DFT results

| formula | symmetry | functional | mean net atomic charge of La from Bader analysis [e] | mean net atomic charge of Ni from Bader analysis [e] | mean net atomic charge of Rh from Bader analysis [e] | mean net atomic charge of Ga from Bader analysis [e] |
|---|---|---|---|---|---|---|
| LaNi2RhGa4 | R-3m, No. 166 | r²SCAN | 1.44 | -0.43 | -0.78 | 0.05 |